{"compound": "splitting of chemisorbed SiH3N(CH3)2 into adsorbed SiH2N(CH3)2 and a hydrogen adatom on Si-terminated TaSi2(10-12)", "method": "optB88-vdW//rev-vdW-DF2", "remark": "not checked against measurements", "reaction energy (each species adsorbed separately) [eV]": -0.52}